a-SiO2 terminated by OH at an areal density of 4.1 nm⁻², band of the antisymmetric Si-O stretch of O bonded to two Si (mixed with the O-C stretch of CH3 bonded to O; one mode per cell) at the reacting site after the step O-H* + Si(nPr)(OMe)3 → O-Si(OMe)3* + C3H8, 1.5 nm² supercell; PBEsol (remark: one small patch, and a learned potential made the glass; the product may have lower forms); mean length of the stretching bonds: 1.624 Å